DFT results

| compound | space group | method | result |
|---|---|---|---|
| Sc3ZrAs2 | P-4m2 | DFT (PBEsol) | mean atomic volume 19.4 Å³ per atom |
| Ag2GeTe2Se | Cmc21 | evGW0@r2SCAN | computed minimum direct energy gap 0.629 eV |